Compound; Space group; Case; Theory; Remark; Result
β-trisilicon tetranitride; #176; antimony substitutional on nitrogen, N sublattice position coordinated by 3 Si atoms, mean separation 1.74 Å, total spin magnetization 0 μB (charge state -2), 1 μB (charge state -3); DD-r²SCAN; "it has rearranged away from the named sites; one charge is never the lowest (negative U)"; "(2-/3-) level relative to the valence band maximum 5.94 eV; (2-/3-) level's depth below the conduction band minimum 1.01 eV"
step in which adsorbed CH2C(C)O and adsorbed O react to give adsorbed CHC(C)O and adsorbed OH on Mo(111); -; -; rev-vdW-DF2; "this method missed its lab check; the barrier may be too low, as DFT didn't follow the whole path"; activation energy relative to the separately adsorbed reactants 1.30 eV
one H2O molecule on free-standing pristine hexagonal bilayer SiO2; -; -; r²SCAN+rVV10; r2SCAN+rVV10 missed its lab check on the few such cases measured; "relative energy of the membrane-crossing TS (free gas + sheet = 0) 0.074 eV; energy of the physisorbed state relative to the separated adsorbate and surface -0.201 eV; intrapore well energy relative to the isolated guest -0.41 eV; ΔE‡ for passage through the sheet from the physisorption well 0.275 eV; ΔE‡ (in-pore well → highest point of the path through) 0.48 eV"
a-HfO2/a-In3GaZn2O8 interface with a nearby oxygen vacancy; -; site with 1 Ga, 1 In and 1 Zn neighbors in amorphous In3GaZn2O8, 5.5 Å away from interface 2; DFT-HSE06; one site in one model; "integrated spin density in charge state +1 1 μB; smallest Ga-In spacing across the vacancy for defect charge +1 3.31 Å; largest atomic Hirshfeld spin population, on In, charge state +1 0.26 μB"
substitutional N at the O site in amorphous InGaZnO4 quenched at 3 K/ps; -; O site, original bond lengths 1.98 Å (Zn) and 2.15, 2.17, 2.19 Å (In), Fermi energy at the CBM, relative to ½N2 and ½O2; HISS; "a learned potential made the glass; not checked against measurements, and a related check on crystals missed; a single hole may be bound too weakly; one site in one model"; E^f (q = 0) 5.33 eV
a-InGaZnO (In:Ga:Zn = 1:1:4); -; "Zn atom (bonded to 5 O; to 4 O without the defect; 3.64 Å from the defect) at an O vacancy (charge +2; the missing O was bonded to 1 In and 3 Zn; nearest metals In at 1.6 Å, Zn at 2.5 Å, Zn at 2.5 Å, Zn at 2.7 Å and Ga at 3.0 Å)"; DFT-r2SCAN; "such values missed their lab check; a learned potential made the glass; the sign means little, as η is near 1"; "zinc-67 quadrupolar coupling C_Q 18.3 MHz; EFG asymmetry parameter η 0.96"
HfSiO4; I41/amd; N on O's site, charge 0, spin 1/2, about Cs symmetry, nucleus: Hf with 7 O at 2.10 to 2.29 Å and 1 N at 2.16 Å, 2.16 Å from the atom with the most spin; r²SCAN on HSE06 geometries; -; atomic spin population (Voronoi partitioning) -0.004 electrons
single Cu atom on freestanding graphene with a divacancy whose 4 edge carbons each bind a single H; -; at the transition state for crossing the sheet; r²SCAN+rVV10; -; "normal distance to the central plane of the 2D layer 0.00 Å; Q_B(Cu) 0.67 e; minimum Cu–C distance 2.03 Å; deformation energy of the sheet 2.24 eV"
process HC3N(g) + e⁻ → NCCC(g) + H⁺(g) + 2e⁻; -; parent molecule: cyanoacetylene; ωB97M-V//ωB97X-D3(BJ); -; 0 K thermochemical threshold energy 19.37 eV
hydrogenated amorphous silicon carbon nitride (SiCN:H) with 39 at.% H (model composition Si36N22C28H54); -; reaction Si-CH3 + HF → Si-F + CH4 of one molecule with one Si-CH3 bond, in the product state for a single 1.87 Å bond selected for its low transition-state energy, attacked Si coordinated by 2 N and 2 C, leaving C by 3 H and 1 Si at 110°, 111° and 113° to that bond; r²SCAN+rVV10; the glass is a bond-switching model; "attacked-Si Bader charge 3.06 e; Bader charge of the molecule-derived F -0.87 e"
nonpolar Pbcn phase of HfO2 with 12.5% of the cations replaced by Al, 6.25% by Ce and 3.12% of the O atoms removed for charge neutrality; -; unstressed, disorder represented by a single Hf26Al4Ce2O62 quasirandom cell; HSE06 on r²SCAN+rVV10 geometries; not checked against measurements; "highest occupied level relative to that of the polar Pca2_1 phase, aligned at the anions -0.04 eV; conduction-band offset relative to the polar Pca21 phase (anion-aligned) 0.23 eV"
wurtzite aluminium nitride; -; hydrogen in an interstitial position complexed with an oxygen substitutional on nitrogen, charge state 0; DFT-r2SCAN; -; "average net Bader charge of 2 aluminum atoms at a distance of 3.6 Å from the defect centre 2.40 e; Bader charge on a single N atom at 3.9 Å from the defect centre -2.40 e; Bader charge on a single Al atom at 4.2 Å from the defect centre 2.40 e"
adsorbed Al(C2H5)3Br on Al-terminated Al3Ta(110); -; -; rev-vdW-DF2; -; "net adsorbate charge (Bader partitioning of the electron density) -0.88 e; work-function difference between the surface with and without the adsorbate, one adsorbate per 1.4 nm² 0.41 eV; highest adsorbate normal-mode frequency (harmonic approximation) 3000 cm^-1"
fcc iridium (111) surface with one adsorbed sulfur atom per cell; -; periodic surface cell of 102 Å²; DFT-r2SCAN; -; average Ir–S bond length between deposited atoms and the substrate 2.29 Å
bixbyite In2O3; Ia-3; Si on In's site, on the 8a site with 6 O neighbours at a mean 2.18 Å; HSE06 + a hydrogenic model with r²SCAN's band mass; "the host's gap may be too narrow; this method missed its lab check"; "(+/0) level relative to the valence band maximum 2.58 eV; (+/0) level's depth below the conduction band minimum 0.03 eV"
gas-phase dissociative electron attachment e⁻ + ZrCpCl → ZrCp⁻ + Cl; -; -; CCSD(T)//ωB97X-D3(BJ); not checked against measurements; 0 K thermochemical threshold energy 4.78 eV
amorphous Rh80C20; -; melt-quenched; DFT-PBEsol; "some light atoms bonded to each other; not fully relaxed; a learned potential made the glass"; "C–C distance of closest approach 1.41 Å; closest C···Rh contact 1.88 Å; Rh–Rh distance of closest approach 2.36 Å"
N2 on an isolated monolayer of MoS2; -; coverage 0.72 × 10¹⁴ cm⁻², molecular state; r²SCAN+rVV10; -; "deformation energy of the surface 0.00 eV; ΔE_def of the adsorbate 0.00 eV; interaction energy between the deformed adsorbate and the deformed surface -0.09 eV; non-local dispersion part of the adsorption energy -0.08 eV; change in zero-point energy upon adsorption 0.01 eV; harmonic wavenumber of the highest-frequency adsorbate mode 2424 cm^-1"
clean bixbyite Y2O3(111); -; reaction Y* + H(Me2amd)(g) → Y(Me2amd)* + H* (on O) (Me2amd = N,N'-dimethylacetamidinate) at a top Y atom (originally bonded to 5 O), 1.94 nm² slab cell; r²SCAN+rVV10; "not checked against measurements; a state may be metastable"; ligand uptake energy (negative = exothermic) -2.13 eV
gaseous Mo(EtCp)(NO); -; name: (ethylcyclopentadienyl)(nitrosyl)molybdenum; PBE0-D3(BJ)//ωB97X-D3(BJ); not checked against measurements; vertical electron detachment energy of the anion 1.49 eV
diamond cubic elemental silicon; -; substitutional titanium dopant, at the chemical-potential limit giving the lowest formation energy, Δμ(Ti) = -1.66 eV, Δμ(Si) = 0 eV (elemental references); r²SCAN with HSE06 band edges; "the defect may not keep this charge in a larger cell; not checked against measurements"; formation energy at the VBM for charge state +1 4.02 eV
t-ZrO2:Gd (P42/nmc) with 6.25% Gd on the cation sublattice and 1.56% charge-compensating V_O on the O sublattice; -; -2% biaxial strain relative to the polar phase's (111) plane, lowest-energy orientation for this phase, one Zr30Gd2O63 SQS cell; DFT (LDA); the same calculation in r2SCAN+rVV10 missed its lab check; "average clamped static dielectric constant 35.4; static permittivity normal to the film at fixed strain, with its fourfold axis at about 55° to the film's normal 41.9; smallest principal value of ε_r^S (static) 23.8; intermediate principal value of the clamped static dielectric tensor 33.4; largest principal static dielectric constant at fixed strain 49.0"
CHNH* → CH* + NH* on the Ni/Si-terminated NiSi(010) surface (b < a < c); -; -; harmonic transition-state theory on rev-vdW-DF2; this method missed its lab check on barriers; "log10 of the forward rate coefficient in s⁻¹ at 200 °C -0.4; log10 of the forward rate coefficient in s⁻¹ at 300 °C 1.9; log10 of the forward rate coefficient in s⁻¹ at 400 °C 3.6; log10 of the backward rate constant in site⁻¹ s⁻¹ at 300 °C and unit coverages -4.1"
amorphous HfO2 with 6.7 OH per 100 Å² of surface; -; "reaction O-H* + HfCp2Me2 → O-Hf(C5H5)2Me* + CH4 (HfCp2Me2 = bis(cyclopentadienyl)dimethylhafnium) at a full inhibitor layer of acetylacetone (enol) (bound by Hacac + OH* → C5H7O2* + H2O; 3.3 per nm²), in-plane cell area 1.19 nm²"; ωB97M-V//r²SCAN+rVV10; "not checked against measurements; a surface atom is drawn up, over an unknown barrier; an unconfirmed saddle; one patch of a glass that a learned potential made"; "energy of the transition state with respect to the separated reactants 1.89 eV; activation energy from the adsorbed state 2.64 eV; ΔE_TS, inhibited minus uninhibited surface, each at its best site 2.22 eV"